Computed values

## m-hafnium oxide, Ta interstitial, total magnetic moment 1 μB for q = -2 and 0 μB for q = -3
HISS results
remark: one charge is never the lowest (negative U); such values missed their lab check
vertical defect-to-conduction-band transition energy, initial charge -3: 1.02 eV

## β-silicon nitride, Nb atom occupying a Si lattice site, net spin moment: 0 μB for charge -3, 1 μB for charge -4, metastable defect configuration for charge -3
r²SCAN results
remark: one charge is never the lowest (negative U); an unsure charge correction; such energies were too low in their lab check
vertical defect-to-conduction-band transition energy, initial charge -4: 1.36 eV
E$_{em}$ for hole capture at q = -4 (vertical, if radiative): 3.63 eV